Relaxed structures from a DFT study of the reaction Si-H* + GeBr4 → Si-GeBr3* + HBr (ligand exchange on a hydrogen-ended surface) on Si(100)-(2×1), with one H on each dimer atom

They can include metastable forms, forms that only their symmetry keeps from distorting, and reference structures, such as a clean host or a free molecule. Many lattices were held, and may come from another functional. Learned potentials proposed many of the starting structures, and made any amorphous part.

A slab (4 Br, 1 Ge, 24 H and 56 Si atoms), relaxed in r2SCAN+rVV10 with the first 32 atoms held:
85
Lattice="10.8715 0 0 0 10.8715 0 0 0 27.5" pbc="T T F"
H 0.806 0.806 6.006
H 6.239 0.804 6
H 1.912 1.912 6.006
H 7.35 1.914 6
H 3.524 3.524 6.006
H 8.957 3.522 6
H 4.63 4.63 6.006
H 10.068 4.632 6
H 0.804 6.239 6
H 6.242 6.242 6.006
H 7.348 7.348 6.006
H 1.914 7.35 6
H 3.522 8.957 6
H 8.959 8.959 6.006
H 4.632 10.068 6
H 10.066 10.066 6.006
Si 0 0 6.928
Si 5.436 0 6.928
Si 2.718 2.718 6.928
Si 8.154 2.718 6.928
Si 0 5.436 6.928
Si 5.436 5.436 6.928
Si 2.718 8.154 6.928
Si 8.154 8.154 6.928
Si 4.077 1.359 8.287
Si 9.513 1.359 8.287
Si 1.359 4.077 8.287
Si 6.795 4.077 8.287
Si 4.077 6.795 8.287
Si 9.513 6.795 8.287
Si 1.359 9.513 8.287
Si 6.795 9.513 8.287
Si 8.129 0.025 9.643
Si 5.46 2.693 9.642
Si 10.846 2.742 9.642
Si 8.176 5.414 9.642
Si 2.696 5.458 9.642
Si 0.023 8.132 9.642
Si 5.412 8.18 9.642
Si 2.74 10.85 9.642
Si 1.358 1.361 10.913
Si 4.079 4.075 10.913
Si 6.793 6.796 10.914
Si 9.511 9.514 10.914
Si 6.794 1.359 11.085
Si 9.506 4.073 11.082
Si 1.359 6.795 11.078
Si 4.079 9.518 11.081
Si -0.001 0.002 12.228
Si 2.72 2.716 12.226
Si 5.438 5.432 12.227
Si 8.151 8.155 12.228
Si 5.436 0.004 12.49
Si 8.148 2.717 12.491
Si 10.868 5.432 12.473
Si 2.72 8.156 12.473
Si 9.59 1.282 13.727
Si 3.999 1.44 13.73
Si 1.431 4 13.707
Si 6.712 4.153 13.732
Si 4.152 6.72 13.706
Si 9.437 6.866 13.712
Si 6.869 9.435 13.73
Si 1.286 9.588 13.713
Si 2.206 0.505 14.937
Si 0.514 2.212 14.933
Si 4.903 3.247 14.939
Si 3.207 4.945 14.923
Si 7.648 5.946 14.935
Si 5.938 7.637 14.935
Si 10.377 8.647 14.928
Si 8.68 10.345 14.927
H 2.567 0.128 16.336
H 0.16 2.598 16.329
H 5.236 2.905 16.348
H 2.827 5.325 16.316
H 8.031 5.591 16.333
H 5.551 7.987 16.332
H 10.746 8.275 16.326
H 8.344 10.69 16.334
Br 5.492 0.039 17.548
Br 8.099 2.751 17.526
Ge 7.067 1.144 18.777
Br 8.623 10.532 19.532
Br 6.032 2.147 20.543

A slab (4 Br, 1 Ge, 24 H and 56 Si atoms), relaxed in r2SCAN+rVV10 with the first 32 atoms held:
85
Lattice="10.8715 0 0 0 10.8715 0 0 0 27.5" pbc="T T F"
H 0.806 0.806 6.006
H 6.239 0.804 6
H 1.912 1.912 6.006
H 7.35 1.914 6
H 3.524 3.524 6.006
H 8.957 3.522 6
H 4.63 4.63 6.006
H 10.068 4.632 6
H 0.804 6.239 6
H 6.242 6.242 6.006
H 7.348 7.348 6.006
H 1.914 7.35 6
H 3.522 8.957 6
H 8.959 8.959 6.006
H 4.632 10.068 6
H 10.066 10.066 6.006
Si 0 0 6.928
Si 5.436 0 6.928
Si 2.718 2.718 6.928
Si 8.154 2.718 6.928
Si 0 5.436 6.928
Si 5.436 5.436 6.928
Si 2.718 8.154 6.928
Si 8.154 8.154 6.928
Si 4.077 1.359 8.287
Si 9.513 1.359 8.287
Si 1.359 4.077 8.287
Si 6.795 4.077 8.287
Si 4.077 6.795 8.287
Si 9.513 6.795 8.287
Si 1.359 9.513 8.287
Si 6.795 9.513 8.287
Si 8.13 0.024 9.645
Si 5.462 2.691 9.641
Si 10.847 2.739 9.639
Si 8.176 5.414 9.644
Si 2.695 5.46 9.64
Si 0.02 8.133 9.643
Si 5.414 8.179 9.64
Si 2.744 10.848 9.642
Si 1.361 1.361 10.909
Si 4.081 4.076 10.906
Si 6.791 6.797 10.917
Si 9.509 9.514 10.922
Si 6.795 1.356 11.088
Si 9.507 4.067 11.078
Si 1.359 6.799 11.076
Si 4.089 9.518 11.082
Si 2.721 2.72 12.216
Si 5.44 5.427 12.225
Si 8.149 8.154 12.241
Si 0.011 10.868 12.23
Si 5.436 0.009 12.501
Si 8.144 2.717 12.493
Si 10.868 5.428 12.46
Si 2.731 8.156 12.468
Si 9.611 1.298 13.724
Si 3.989 1.446 13.724
Si 1.434 4.006 13.694
Si 6.708 4.15 13.737
Si 4.156 6.716 13.699
Si 9.428 6.841 13.705
Si 1.311 9.594 13.714
Si 6.851 9.42 13.756
Si 2.206 0.521 14.95
Si 0.52 2.237 14.943
Si 4.897 3.244 14.943
Si 3.205 4.948 14.921
Si 10.424 8.593 14.901
Si 8.737 10.302 14.867
Si 7.647 5.932 14.956
Si 5.927 7.618 14.958
H 2.593 0.146 16.334
H 0.129 2.669 16.312
H 5.23 2.89 16.348
H 2.818 5.335 16.308
H 8.041 5.555 16.344
H 5.493 7.975 16.335
H 10.761 8.23 16.306
Ge 8.595 10.685 17.223
Br 7.326 1.613 17.909
Br 10.707 0.102 18.14
Br 7.77 8.792 18.323
H 5.392 9.566 18.59
Br 3.98 9.801 18.657

A slab (4 Br, 1 Ge, 24 H and 56 Si atoms), relaxed in r2SCAN+rVV10 with the first 32 atoms held:
85
Lattice="10.8715 0 0 0 10.8715 0 0 0 27.5" pbc="T T F"
H 0.806 0.806 6.005
H 6.239 0.804 6
H 1.912 1.912 6.005
H 7.35 1.914 6
H 3.524 3.524 6.005
H 8.957 3.522 6
H 4.63 4.63 6.005
H 10.068 4.632 6
H 0.804 6.239 6
H 6.242 6.242 6.005
H 7.348 7.348 6.005
H 1.914 7.35 6
H 3.522 8.957 6
H 8.959 8.959 6.005
H 4.632 10.068 6
H 10.066 10.066 6.005
Si 0 0 6.928
Si 5.436 0 6.928
Si 2.718 2.718 6.928
Si 8.154 2.718 6.928
Si 0 5.436 6.928
Si 5.436 5.436 6.928
Si 2.718 8.154 6.928
Si 8.154 8.154 6.928
Si 4.077 1.359 8.287
Si 9.513 1.359 8.287
Si 1.359 4.077 8.287
Si 6.795 4.077 8.287
Si 4.077 6.795 8.287
Si 9.513 6.795 8.287
Si 1.359 9.513 8.287
Si 6.795 9.513 8.287
Si 8.13 0.024 9.642
Si 5.46 2.693 9.642
Si 10.848 2.741 9.641
Si 8.177 5.412 9.64
Si 2.696 5.458 9.642
Si 0.023 8.131 9.642
Si 5.413 8.178 9.641
Si 2.742 10.848 9.641
Si 1.36 1.359 10.912
Si 4.078 4.075 10.915
Si 6.795 6.793 10.912
Si 9.511 9.513 10.915
Si 6.795 1.358 11.084
Si 9.509 4.074 11.08
Si 1.359 6.794 11.08
Si 4.078 9.515 11.08
Si 0 0.002 12.227
Si 2.719 2.714 12.227
Si 5.439 5.433 12.227
Si 8.151 8.152 12.227
Si 5.436 0 12.486
Si 8.152 2.717 12.486
Si 10.869 5.433 12.476
Si 2.721 8.155 12.476
Si 9.591 1.283 13.722
Si 4.001 1.436 13.727
Si 1.433 3.999 13.712
Si 6.716 4.151 13.727
Si 4.155 6.719 13.712
Si 9.436 6.868 13.715
Si 6.869 9.432 13.723
Si 1.284 9.588 13.714
Si 2.208 0.504 14.936
Si 0.511 2.211 14.938
Si 4.914 3.239 14.938
Si 3.215 4.938 14.926
Si 7.648 5.943 14.937
Si 5.942 7.64 14.939
Si 10.371 8.654 14.93
Si 8.671 10.353 14.923
H 2.572 0.121 16.333
H 0.15 2.592 16.335
H 5.264 2.889 16.342
H 2.839 5.316 16.321
H 8.03 5.578 16.334
H 5.559 8 16.335
H 10.744 8.282 16.327
H 8.311 10.714 16.319
Br 5.457 0.061 17.723
Br 8.106 2.701 17.74
Ge 7.172 0.981 18.917
Br 8.751 10.265 19.354
Br 6.354 1.79 20.885

A slab (4 Br, 1 Ge, 24 H and 56 Si atoms), relaxed in r2SCAN+rVV10 with the first 32 atoms held:
85
Lattice="10.8715 0 0 0 10.8715 0 0 0 27.5" pbc="T T F"
H 0.806 0.806 6.006
H 6.239 0.804 6
H 1.912 1.912 6.006
H 7.35 1.914 6
H 3.524 3.524 6.006
H 8.957 3.522 6
H 4.63 4.63 6.006
H 10.068 4.632 6
H 0.804 6.239 6
H 6.242 6.242 6.006
H 7.348 7.348 6.006
H 1.914 7.35 6
H 3.522 8.957 6
H 8.959 8.959 6.006
H 4.632 10.068 6
H 10.066 10.066 6.006
Si 0 0 6.928
Si 5.436 0 6.928
Si 2.718 2.718 6.928
Si 8.154 2.718 6.928
Si 0 5.436 6.928
Si 5.436 5.436 6.928
Si 2.718 8.154 6.928
Si 8.154 8.154 6.928
Si 4.077 1.359 8.287
Si 9.513 1.359 8.287
Si 1.359 4.077 8.287
Si 6.795 4.077 8.287
Si 4.077 6.795 8.287
Si 9.513 6.795 8.287
Si 1.359 9.513 8.287
Si 6.795 9.513 8.287
Si 8.13 0.024 9.643
Si 5.461 2.693 9.643
Si 10.848 2.741 9.642
Si 8.177 5.412 9.641
Si 2.696 5.458 9.642
Si 0.023 8.131 9.642
Si 5.413 8.178 9.642
Si 2.742 10.849 9.641
Si 1.359 1.359 10.913
Si 4.079 4.074 10.915
Si 6.795 6.794 10.913
Si 9.511 9.513 10.916
Si 6.796 1.359 11.086
Si 9.508 4.073 11.081
Si 1.359 6.795 11.079
Si 4.08 9.517 11.08
Si 0 0.002 12.229
Si 2.719 2.714 12.229
Si 5.44 5.433 12.228
Si 8.15 8.154 12.229
Si 5.438 0.002 12.488
Si 8.152 2.717 12.491
Si 10.868 5.432 12.474
Si 2.721 8.157 12.474
Si 9.592 1.282 13.728
Si 4.001 1.437 13.729
Si 1.431 4 13.711
Si 6.715 4.153 13.731
Si 4.154 6.722 13.709
Si 9.437 6.867 13.713
Si 6.872 9.435 13.729
Si 1.286 9.588 13.713
Si 2.208 0.504 14.937
Si 0.513 2.212 14.939
Si 4.907 3.245 14.937
Si 3.211 4.944 14.923
Si 7.649 5.946 14.937
Si 5.94 7.641 14.939
Si 10.375 8.65 14.928
Si 8.678 10.349 14.93
H 2.567 0.119 16.334
H 0.157 2.593 16.337
H 5.243 2.904 16.345
H 2.835 5.321 16.318
H 8.033 5.589 16.335
H 5.556 7.996 16.336
H 10.749 8.277 16.325
H 8.33 10.699 16.333
Br 5.447 0.068 17.621
Br 8.071 2.753 17.604
Ge 7.073 1.112 18.839
Br 8.641 10.459 19.485
Br 6.12 2.054 20.681

A slab (3 Br, 1 Ge, 23 H and 56 Si atoms), relaxed in r2SCAN+rVV10 with the first 32 atoms held:
83
Lattice="10.8715 0 0 0 10.8715 0 0 0 27.5" pbc="T T F"
H 0.806 0.806 6.005
H 6.239 0.804 6
H 1.912 1.912 6.005
H 7.35 1.914 6
H 3.524 3.524 6.005
H 8.957 3.522 6
H 4.63 4.63 6.005
H 10.068 4.632 6
H 0.804 6.239 6
H 6.242 6.242 6.005
H 7.348 7.348 6.005
H 1.914 7.35 6
H 3.522 8.957 6
H 8.959 8.959 6.005
H 4.632 10.068 6
H 10.066 10.066 6.005
Si 0 0 6.928
Si 5.436 0 6.928
Si 2.718 2.718 6.928
Si 8.154 2.718 6.928
Si 0 5.436 6.928
Si 5.436 5.436 6.928
Si 2.718 8.154 6.928
Si 8.154 8.154 6.928
Si 4.077 1.359 8.287
Si 9.513 1.359 8.287
Si 1.359 4.077 8.287
Si 6.795 4.077 8.287
Si 4.077 6.795 8.287
Si 9.513 6.795 8.287
Si 1.359 9.513 8.287
Si 6.795 9.513 8.287
Si 8.13 0.023 9.642
Si 5.461 2.692 9.641
Si 10.849 2.741 9.642
Si 8.178 5.41 9.638
Si 2.696 5.457 9.642
Si 0.023 8.132 9.642
Si 5.412 8.181 9.641
Si 2.738 10.85 9.642
Si 1.359 1.362 10.919
Si 4.078 4.072 10.911
Si 6.793 6.791 10.905
Si 9.511 9.513 10.917
Si 6.793 1.354 11.084
Si 9.511 4.075 11.079
Si 1.361 6.797 11.079
Si 4.078 9.52 11.081
Si 10.865 0.004 12.235
Si 2.729 2.711 12.234
Si 5.435 5.435 12.218
Si 8.156 8.141 12.222
Si 5.429 0.007 12.493
Si 8.143 2.722 12.48
Si 0.002 5.433 12.474
Si 2.722 8.16 12.475
Si 9.593 1.311 13.731
Si 1.44 4.002 13.705
Si 6.713 4.159 13.713
Si 4.157 6.721 13.704
Si 9.436 6.858 13.717
Si 6.85 9.407 13.708
Si 1.291 9.599 13.716
Si 4.006 1.444 13.752
Si 0.519 2.228 14.947
Si 4.923 3.259 14.947
Si 3.216 4.947 14.924
Si 7.655 5.927 14.942
Si 5.947 7.614 14.946
Si 10.393 8.637 14.93
Si 8.682 10.328 14.86
Si 2.205 0.513 14.951
H 0.161 2.63 16.334
H 2.833 5.332 16.313
H 8.032 5.539 16.331
H 5.559 7.957 16.34
H 10.752 8.293 16.333
H 2.545 0.127 16.35
H 5.305 2.956 16.352
Br 5.54 0.054 17.075
Ge 7.862 10.726 17.078
Br 8.629 1.77 18.12
Br 8.301 8.929 18.472

A slab (3 Br, 1 Ge, 23 H and 56 Si atoms), relaxed in r2SCAN+rVV10 with the first 32 atoms held:
83
Lattice="10.8715 0 0 0 10.8715 0 0 0 27.5" pbc="T T F"
H 0.806 0.806 6.005
H 6.239 0.804 6
H 1.912 1.912 6.005
H 7.35 1.914 6
H 3.524 3.524 6.005
H 8.957 3.522 6
H 4.63 4.63 6.005
H 10.068 4.632 6
H 0.804 6.239 6
H 6.242 6.242 6.005
H 7.348 7.348 6.005
H 1.914 7.35 6
H 3.522 8.957 6
H 8.959 8.959 6.005
H 4.632 10.068 6
H 10.066 10.066 6.005
Si 0 0 6.928
Si 5.436 0 6.928
Si 2.718 2.718 6.928
Si 8.154 2.718 6.928
Si 0 5.436 6.928
Si 5.436 5.436 6.928
Si 2.718 8.154 6.928
Si 8.154 8.154 6.928
Si 4.077 1.359 8.287
Si 9.513 1.359 8.287
Si 1.359 4.077 8.287
Si 6.795 4.077 8.287
Si 4.077 6.795 8.287
Si 9.513 6.795 8.287
Si 1.359 9.513 8.287
Si 6.795 9.513 8.287
Si 8.131 0.024 9.644
Si 5.462 2.692 9.641
Si 10.845 2.741 9.64
Si 8.175 5.414 9.642
Si 2.696 5.459 9.642
Si 0.021 8.131 9.643
Si 5.413 8.176 9.641
Si 2.744 10.847 9.638
Si 1.361 1.359 10.904
Si 4.082 4.076 10.91
Si 6.791 6.794 10.918
Si 9.511 9.514 10.919
Si 6.799 1.36 11.086
Si 9.503 4.071 11.079
Si 1.356 6.794 11.079
Si 4.08 9.514 11.078
Si 2.716 2.718 12.214
Si 5.443 5.423 12.233
Si 8.147 8.158 12.235
Si 0.013 10.869 12.225
Si 5.432 0.01 12.483
Si 8.146 2.721 12.498
Si 10.863 5.428 12.469
Si 2.723 8.154 12.472
Si 9.618 1.3 13.714
Si 3.989 1.441 13.713
Si 1.429 3.997 13.699
Si 4.152 6.715 13.702
Si 9.424 6.854 13.709
Si 6.842 9.43 13.737
Si 1.298 9.59 13.718
Si 6.707 4.146 13.753
Si 2.22 0.503 14.947
Si 0.532 2.215 14.949
Si 4.887 3.234 14.944
Si 3.201 4.942 14.918
Si 10.395 8.616 14.919
Si 8.708 10.328 14.858
Si 7.641 5.944 14.954
Si 5.925 7.631 14.95
H 2.617 0.125 16.333
H 0.174 2.622 16.334
H 2.816 5.324 16.308
H 5.515 7.993 16.334
H 10.738 8.249 16.32
H 5.184 2.862 16.352
H 8.03 5.594 16.351
Ge 8.42 0.21 17.111
Br 8.007 2.5 17.178
Br 6.743 10.072 18.336
Br 10.399 10.817 18.293

A slab (3 Br, 1 Ge, 23 H and 56 Si atoms), relaxed in r2SCAN+rVV10 with the first 32 atoms held:
83
Lattice="10.8715 0 0 0 10.8715 0 0 0 27.5" pbc="T T F"
H 0.806 0.806 6.006
H 6.239 0.804 6
H 1.912 1.912 6.006
H 7.35 1.914 6
H 3.524 3.524 6.006
H 8.957 3.522 6
H 4.63 4.63 6.006
H 10.068 4.632 6
H 0.804 6.239 6
H 6.242 6.242 6.006
H 7.348 7.348 6.006
H 1.914 7.35 6
H 3.522 8.957 6
H 8.959 8.959 6.006
H 4.632 10.068 6
H 10.066 10.066 6.006
Si 0 0 6.928
Si 5.436 0 6.928
Si 2.718 2.718 6.928
Si 8.154 2.718 6.928
Si 0 5.436 6.928
Si 5.436 5.436 6.928
Si 2.718 8.154 6.928
Si 8.154 8.154 6.928
Si 4.077 1.359 8.287
Si 9.513 1.359 8.287
Si 1.359 4.077 8.287
Si 6.795 4.077 8.287
Si 4.077 6.795 8.287
Si 9.513 6.795 8.287
Si 1.359 9.513 8.287
Si 6.795 9.513 8.287
Si 8.131 0.023 9.642
Si 5.462 2.692 9.641
Si 10.847 2.742 9.644
Si 8.177 5.413 9.64
Si 2.697 5.457 9.642
Si 0.023 8.131 9.642
Si 5.412 8.179 9.643
Si 2.74 10.85 9.641
Si 1.361 1.361 10.915
Si 4.08 4.072 10.911
Si 6.793 6.792 10.913
Si 9.511 9.513 10.916
Si 6.797 1.357 11.084
Si 9.508 4.078 11.081
Si 1.36 6.795 11.079
Si 4.074 9.517 11.081
Si 0.002 -0.001 12.23
Si 2.726 2.713 12.227
Si 5.441 5.427 12.226
Si 8.153 8.15 12.229
Si 5.429 0.008 12.485
Si 8.145 2.724 12.486
Si 10.87 5.436 12.477
Si 2.717 8.155 12.479
Si 9.605 1.309 13.717
Si 4.003 1.441 13.736
Si 1.437 4.001 13.704
Si 6.711 4.149 13.735
Si 4.154 6.715 13.703
Si 9.433 6.865 13.721
Si 6.842 9.418 13.715
Si 1.286 9.592 13.723
Si 2.217 0.503 14.943
Si 0.533 2.214 14.942
Si 3.212 4.942 14.924
Si 7.65 5.933 14.942
Si 5.94 7.617 14.942
Si 10.377 8.646 14.945
Si 8.673 10.348 14.857
Si 4.909 3.244 14.952
H 2.568 0.123 16.342
H 0.198 2.6 16.338
H 2.828 5.328 16.313
H 8.03 5.579 16.34
H 5.553 7.948 16.338
H 5.247 2.905 16.358
H 10.722 8.302 16.353
Ge 7.909 0.215 17.013
Br 8.201 2.508 17.294
Br 5.614 10.804 17.272
Br 8.92 10.051 18.811

A slab (3 Br, 1 Ge, 23 H and 56 Si atoms), relaxed in r2SCAN+rVV10 with the first 32 atoms held:
83
Lattice="10.8715 0 0 0 10.8715 0 0 0 27.5" pbc="T T F"
H 0.806 0.806 6.006
H 6.239 0.804 6
H 1.912 1.912 6.006
H 7.35 1.914 6
H 3.524 3.524 6.006
H 8.957 3.522 6
H 4.63 4.63 6.006
H 10.068 4.632 6
H 0.804 6.239 6
H 6.242 6.242 6.006
H 7.348 7.348 6.006
H 1.914 7.35 6
H 3.522 8.957 6
H 8.959 8.959 6.006
H 4.632 10.068 6
H 10.066 10.066 6.006
Si 0 0 6.928
Si 5.436 0 6.928
Si 2.718 2.718 6.928
Si 8.154 2.718 6.928
Si 0 5.436 6.928
Si 5.436 5.436 6.928
Si 2.718 8.154 6.928
Si 8.154 8.154 6.928
Si 4.077 1.359 8.287
Si 9.513 1.359 8.287
Si 1.359 4.077 8.287
Si 6.795 4.077 8.287
Si 4.077 6.795 8.287
Si 9.513 6.795 8.287
Si 1.359 9.513 8.287
Si 6.795 9.513 8.287
Si 8.131 0.024 9.644
Si 5.462 2.693 9.642
Si 10.845 2.741 9.64
Si 8.176 5.415 9.643
Si 2.696 5.459 9.642
Si 0.021 8.132 9.643
Si 5.414 8.177 9.642
Si 2.745 10.847 9.638
Si 1.362 1.359 10.905
Si 4.082 4.077 10.91
Si 6.792 6.795 10.919
Si 9.512 9.515 10.92
Si 6.8 1.361 11.087
Si 9.504 4.071 11.08
Si 1.357 6.795 11.079
Si 4.082 9.515 11.079
Si 2.718 2.719 12.215
Si 5.443 5.425 12.234
Si 8.148 8.159 12.237
Si 0.014 10.869 12.226
Si 5.433 0.011 12.485
Si 8.148 2.721 12.498
Si 10.865 5.428 12.469
Si 2.724 8.154 12.472
Si 9.62 1.3 13.714
Si 3.99 1.442 13.714
Si 1.431 3.998 13.699
Si 4.153 6.716 13.704
Si 9.425 6.854 13.71
Si 6.844 9.432 13.74
Si 1.3 9.591 13.719
Si 6.708 4.147 13.754
Si 2.222 0.505 14.949
Si 0.534 2.217 14.949
Si 4.889 3.235 14.946
Si 3.203 4.942 14.919
Si 10.398 8.616 14.919
Si 8.713 10.329 14.861
Si 7.642 5.945 14.955
Si 5.926 7.633 14.952
H 2.62 0.128 16.335
H 0.174 2.627 16.332
H 2.817 5.323 16.309
H 5.517 7.997 16.336
H 10.74 8.248 16.321
H 5.188 2.863 16.353
H 8.031 5.595 16.352
Ge 8.455 0.204 17.119
Br 8.016 2.489 17.2
Br 10.449 10.823 18.278
Br 6.805 10.046 18.366
